Relaxed structures from a DFT study of these cases:
- the sublimation In2(NHtBu)2(NMe2)4(s) → In2(NHtBu)2(NMe2)4(g); molecular crystal, hypothetical packing copied from the Al analogue
- the sublimation 1/2 In2(NHtBu)2(NMe2)4(s) → InC8H22N3(g); molecular crystal, hypothetical packing copied from the Al analogue
- solid In2(NHtBu)2(NMe2)4; molecular crystal, hypothetical packing copied from the Al analogue
- gaseous In2(NHtBu)2(NMe2)4; hypothetical packing copied from the Al analogue
- gaseous InC8H22N3, the monomer of In2(NHtBu)2(NMe2)4; hypothetical packing copied from the Al analogue

They can include metastable forms, forms that only their symmetry keeps from distorting, and reference structures, such as a clean host or a free molecule. Many lattices were held, and may come from another functional.

The crystal (InC8H22N3), relaxed in rev-vdW-DF2 with the lattice free:
{"group": "P2_1/c", "cell": {"a": 8.635, "b": 15.91, "c": 9.816, "beta": 118.22}, "sites": [["C", "4e", 0.0548, 0.1063, 0.8356], ["C", "4e", 0.1548, 0.6711, 0.3274], ["C", "4e", 0.2073, 0.6768, 0.1092], ["C", "4e", 0.2312, 0.0591, 0.4983], ["C", "4e", 0.245, 0.119, 0.9625], ["C", "4e", 0.2466, 0.1519, 0.11], ["C", "4e", 0.3402, 0.1812, 0.9087], ["C", "4e", 0.4634, 0.5916, 0.8468], ["H", "4e", 0.0113, 0.5582, 0.6289], ["H", "4e", 0.0159, 0.6921, 0.2591], ["H", "4e", 0.0215, 0.6649, 0.6886], ["H", "4e", 0.0505, 0.0848, 0.7269], ["H", "4e", 0.0714, 0.6991, 0.0305], ["H", "4e", 0.1234, 0.0166, 0.4832], ["H", "4e", 0.1613, 0.6321, 0.4231], ["H", "4e", 0.1753, 0.212, 0.0881], ["H", "4e", 0.1833, 0.1066, 0.1533], ["H", "4e", 0.1882, 0.1245, 0.5051], ["H", "4e", 0.2341, 0.7289, 0.3799], ["H", "4e", 0.244, 0.056, 0.3909], ["H", "4e", 0.2525, 0.6412, 0.0383], ["H", "4e", 0.2656, 0.5052, 0.5227], ["H", "4e", 0.2767, 0.2434, 0.8868], ["H", "4e", 0.2907, 0.7344, 0.1524], ["H", "4e", 0.3381, 0.1595, 0.801], ["H", "4e", 0.3383, 0.5722, 0.7472], ["H", "4e", 0.3825, 0.1624, 0.2024], ["H", "4e", 0.4426, 0.5904, 0.9502], ["H", "4e", 0.4783, 0.1892, 0.998], ["H", "4e", 0.4874, 0.6585, 0.8276], ["In", "4e", 0.3855, 0.5255, 0.3137], ["N", "4e", 0.2106, 0.6251, 0.2316], ["N", "4e", 0.3383, 0.0365, 0.9957], ["N", "4e", 0.3949, 0.0354, 0.6313]]}

A free molecule (16 C, 44 H, 2 In and 6 N atoms), relaxed in rev-vdW-DF2:
68
pbc="F F F"
H 2.652 3.41 -1.91
H 0.949 3.843 -2.26
H 2.056 3.408 -3.591
H 2.71 1.052 -3.88
H 2.05 -0.182 -2.783
H 3.32 0.939 -2.208
H -3.135 2.224 -2.745
H -1.52 2.819 -3.243
H -2.686 3.928 -2.469
H -3.119 3.711 -0.056
H -2.247 2.479 0.885
H -3.572 1.994 -0.215
H -2.652 -3.41 1.91
H -0.949 -3.843 2.26
H -2.056 -3.408 3.591
H -2.71 -1.052 3.88
H -2.05 0.182 2.783
H -3.32 -0.939 2.208
H 3.135 -2.224 2.745
H 1.52 -2.819 3.243
H 2.686 -3.928 2.469
H 3.119 -3.711 0.056
H 2.247 -2.479 -0.885
H 3.572 -1.994 0.215
H 2.85 -0.02 1.088
H 3.672 1.518 1.456
H 2.731 1.357 -0.049
H 1.38 3.413 0.574
H 2.28 3.594 2.102
H 0.501 3.474 2.126
H 0.671 1.492 3.763
H 2.449 1.627 3.726
H 1.666 0.075 3.332
H -2.85 0.02 -1.088
H -3.672 -1.518 -1.456
H -2.731 -1.357 0.049
H -1.38 -3.413 -0.574
H -2.28 -3.594 -2.102
H -0.501 -3.474 -2.126
H -0.671 -1.492 -3.763
H -2.449 -1.627 -3.726
H -1.666 -0.075 -3.332
H -0.506 1.302 1.629
H 0.506 -1.302 -1.629
N 1.349 1.781 -2.441
N -1.723 2.577 -1.158
N -1.349 -1.781 2.441
N 1.723 -2.577 1.158
C 1.768 3.164 -2.547
C 2.396 0.864 -2.831
C -2.288 2.891 -2.456
C -2.7 2.683 -0.099
C -1.768 -3.164 2.547
C -2.396 -0.864 2.831
C 2.288 -2.891 2.456
C 2.7 -2.683 0.099
C 2.765 1.077 1.016
C 1.414 3.102 1.631
C 1.58 1.169 3.228
C -2.765 -1.077 -1.016
C -1.414 -3.102 -1.631
C -1.58 -1.169 -3.228
C 1.518 1.575 1.749
C -1.518 -1.575 -1.749
N 0.317 0.951 1.118
N -0.317 -0.951 -1.118
In -0.11 1.28 -1.057
In 0.11 -1.28 1.057

A free molecule (16 C, 44 H, 2 In and 6 N atoms), relaxed in rev-vdW-DF2:
68
pbc="F F F"
H 0.745 -2.432 -2.311
H -0.259 -1.757 -3.628
H -0.275 -3.508 -3.293
H -2.814 -1.785 -3.282
H -3.419 -2.434 -1.725
H -2.708 -3.532 -2.941
H -2.348 -3.365 2.436
H -2.638 -3.675 0.696
H -3.985 -3.175 1.756
H -4.101 -0.83 2.513
H -2.848 0.319 1.993
H -2.471 -0.919 3.228
H 0.549 3.724 3.107
H -0.539 2.58 2.288
H 0.524 2.015 3.611
H 3.05 1.922 3.126
H 3.587 2.422 1.491
H 2.97 3.637 2.644
H 2.229 3.154 -2.637
H 2.679 3.538 -0.946
H 3.916 2.956 -2.095
H 3.908 0.588 -2.759
H 2.701 -0.517 -2.062
H 2.215 0.665 -3.312
H -3.56 2.096 -2.287
H -3.579 1.877 -0.518
H -3.312 0.475 -1.588
H -1.75 3.668 -0.284
H -1.739 3.88 -2.054
H -0.224 3.499 -1.194
H 0.162 1.467 -2.671
H -1.337 1.83 -3.566
H -1.111 0.22 -2.833
H -0.297 -1.336 2.713
H 1.136 -1.646 3.727
H 0.978 -0.088 2.876
H 3.249 -0.439 1.806
H 3.437 -2.018 2.614
H 3.571 -1.905 0.839
H 1.62 -3.797 2.382
H 0.162 -3.463 1.412
H 1.736 -3.702 0.605
H -1.452 1.405 0.598
H 1.528 -1.503 -0.44
N -1.315 -2.373 -1.852
N -2.653 -1.629 1.202
N 1.492 2.432 1.731
N 2.608 1.47 -1.351
C -0.238 -2.512 -2.805
C -2.616 -2.529 -2.473
C -2.908 -3.015 1.536
C -3.021 -0.733 2.274
C 0.47 2.686 2.72
C 2.827 2.602 2.268
C 2.86 2.834 -1.774
C 2.856 0.518 -2.41
C -3.096 1.547 -1.453
C -1.308 3.298 -1.224
C -0.927 1.298 -2.694
C 0.79 -1.171 2.796
C 3.033 -1.517 1.72
C 1.244 -3.268 1.491
C -1.582 1.799 -1.405
C 1.523 -1.762 1.589
N -0.996 1.05 -0.254
N 1.021 -1.089 0.354
In -1.159 -1.184 -0.162
In 1.209 1.135 0.14

A free molecule (8 C, 22 H, 1 In and 3 N atoms), relaxed in rev-vdW-DF2:
34
pbc="F F F"
H 0.334 -2.233 0.108
H -0.65 3.732 -0.325
H -1.697 2.788 -1.423
H -0.401 3.818 -2.089
H 1.937 3.142 -1.798
H 2.318 1.586 -1.017
H 1.767 2.974 -0.031
H -3.035 -0.387 -3.474
H -2.083 1.046 -3.012
H -3.659 0.721 -2.224
H -3.781 -1.325 -0.673
H -2.267 -2.224 -0.375
H -3.081 -2.344 -1.959
H 2.844 0.21 1.014
H 2.5 0.186 2.767
H 1.345 0.947 1.65
H -0.491 -0.538 2.586
H 0.653 -1.343 3.698
H -0.318 -2.312 2.556
H 1.843 -3.359 1.641
H 2.796 -2.369 2.775
H 3.137 -2.302 1.018
N 0.26 2.008 -1.227
N -2.031 -0.539 -1.623
N 0.782 -1.32 0.24
In -0.383 0.155 -0.617
C -0.664 3.129 -1.26
C 1.626 2.44 -0.998
C -2.731 0.249 -2.616
C -2.822 -1.649 -1.133
C 2.049 0.104 1.767
C 0.233 -1.366 2.678
C 2.341 -2.384 1.772
C 1.329 -1.237 1.604

A free molecule (8 C, 22 H, 1 In and 3 N atoms), relaxed in rev-vdW-DF2:
34
pbc="F F F"
H -1.936 0.633 1.043
H 2.852 -2.668 -0.962
H 3.149 -1.496 0.362
H 3.796 -1.186 -1.268
H 2.302 -0.474 -3.053
H 0.558 -0.296 -2.732
H 1.284 -1.924 -2.849
H 1.873 -2.796 3.25
H 1.757 -3.081 1.492
H 0.402 -3.534 2.564
H -0.999 -1.674 3.572
H -0.514 0.015 3.217
H 0.5 -1.007 4.268
H 0.442 1.694 -1.564
H 0.215 3.055 -0.439
H -0.54 3.094 -2.06
H -3.164 0.497 -1.309
H -1.619 0.213 -2.148
H -2.598 1.649 -2.551
H -3.378 2.402 0.368
H -2.795 3.555 -0.858
H -1.965 3.435 0.723
N 1.732 -0.831 -1.055
N 0.64 -1.435 2.205
N -1.12 0.924 0.496
In 0.265 -0.596 0.365
C 2.924 -1.586 -0.711
C 1.449 -0.889 -2.477
C 1.186 -2.766 2.378
C -0.134 -1.009 3.357
C -0.282 2.446 -1.208
C -2.273 0.993 -1.726
C -2.474 2.861 -0.066
C -1.534 1.78 -0.627
